crystal  space group  system  functional  remark  result
tetragonal VAu  #129  pressure: 4 GPa  rSCAN  -  density of states within about 0.2 eV of the Fermi energy 0.577 states/eV per atom; mean Fermi velocity ⟨v_F⟩ 3.897 10⁵ m/s; near-E_F spin polarization 25.66 %; largest on-site spin moment 0.863 Bohr magnetons
cubic Rh7Sn  #225  -  WC  doubtful  density of states within about 0.2 eV of the Fermi energy 0.999 states/eV per atom
rhombohedral Y2N  #166  keeping the In2N lattice  HSE06  -  density of states within about 0.2 eV of the Fermi energy 0.590 states/eV per atom
Ba2SrIn2  P-3m1  -  PBEsol  -  density of states within about 0.2 eV of the Fermi energy 0.761 states/eV per atom; Hill-averaged shear modulus G_H 7.83 GPa; polycrystalline Young's modulus (Hill) 20.56 GPa; elastic constant C11 28.58 GPa; elastic constant C12 18.29 GPa; elastic constant C13 8.23 GPa
trigonal Lu2AuCuGe2  #156  -  AM05  -  density of states within about 0.2 eV of the Fermi energy 0.159 states/eV per atom
tetragonal BaPdGa3  #107  -  HSE06  -  density of states within about 0.2 eV of the Fermi energy 0.384 states/eV per atom
orthorhombic ordered SrZn2Al0.5Ga0.5Ge  #38  -  r²SCAN  -  density of states within about 0.2 eV of the Fermi energy 0.225 states/eV per atom
rhombohedral Nb2AgC  #166  -  r²SCAN  -  density of states within about 0.2 eV of the Fermi energy 0.479 states/eV per atom; mean Fermi velocity ⟨v_F⟩ 4.646 10⁵ m/s
TaCuZn2  P4/mmm  -  r²SCAN  -  density of states within about 0.2 eV of the Fermi energy 0.356 states/eV per atom; mean Fermi velocity ⟨v_F⟩ 7.000 10⁵ m/s; ħω_p (directional average) 6.267 eV; intraband plasma energy for polarisation parallel to the basal plane 6.789 eV; ħω_p,c 5.064 eV; ρ × λ (directional average) 10.31 10⁻¹⁶ Ω m²
CaMg2PdPt  Cmcm  -  MVS  doubtful  density of states within about 0.2 eV of the Fermi energy 0.307 states/eV per atom
ZrWS3Se  P3m1  -  r²SCAN+rVV10  -  density of states within about 0.2 eV of the Fermi energy 0.268 states/eV per atom
Ti3Zn2Ga  P4/mmm  -1.5% biaxial strain in the (001) plane  HSE06  -  density of states within about 0.2 eV of the Fermi energy 0.684 states/eV per atom; energy relative to the unstrained structure 4.129 meV atom⁻¹; mean in-plane normal stress in the tension-positive convention -3.031 GPa
tetragonal PtNiSi  #129  -  vdW-DF-cx  -  density of states within about 0.2 eV of the Fermi energy 0.116 states/eV per atom
monoclinic In2Ge  #12  -  LDA  -  density of states within about 0.2 eV of the Fermi energy 0.415 states/eV per atom
trigonal AgCuAl4  #156  -  HSE06  doubtful  density of states within about 0.2 eV of the Fermi energy 0.241 states/eV per atom
rutile niobium(IV) oxide  -  keeping the MoO2 lattice  r²SCAN  -  density of states within about 0.2 eV of the Fermi energy 0.774 states/eV per atom
orthorhombic Hf2Mo  #63  -1% strain applied along the [010] axis  PBEsol  -  density of states within about 0.2 eV of the Fermi energy 1.138 states/eV per atom; energy relative to the unstrained structure 0.698 meV atom⁻¹; uniaxial stress (tension positive) -1.255 GPa
hexagonal Ta4ZnAlN2  #187  keeping the V4ZnAlN2 lattice  r²SCAN+D3(BJ)-ATM+SOC  -  density of states within about 0.2 eV of the Fermi energy 0.375 states/eV per atom
K2ZrRuO6  Amm2  -  PBEsol  -  density of states within about 0.2 eV of the Fermi energy 0.292 states/eV per atom; Hill-averaged shear modulus G_H 34.03 GPa; polycrystalline Young's modulus (Hill) 85.71 GPa; Poisson's ratio (Hill) 0.259; longitudinal sound speed in the polycrystalline material 5.120 km s⁻¹; polycrystalline transverse sound velocity 2.919 km s⁻¹
rhombohedral MoW2N3  #155  -  AM05  -  density of states within about 0.2 eV of the Fermi energy 0.485 states/eV per atom
hexagonal TaNbVN3  #174  -  optB88-vdW  -  density of states within about 0.2 eV of the Fermi energy 0.259 states/eV per atom
Sc2PdAg  Fm-3m  -  HSE06  -  density of states within about 0.2 eV of the Fermi energy 0.534 states/eV per atom; mean Fermi velocity ⟨v_F⟩ 7.319 10⁵ m/s
NbTi2InB  P4/mmm  -  AM05  -  density of states within about 0.2 eV of the Fermi energy 0.751 states/eV per atom
TiW3  Fm-3m  -  r²SCAN-L  -  density of states within about 0.2 eV of the Fermi energy 0.833 states/eV per atom; mean Fermi velocity ⟨v_F⟩ 5.491 10⁵ m/s